We ran r2SCAN+rVV10 on tin(IV) fluoride in I4/mmm and found that its K0 is 63 GPa.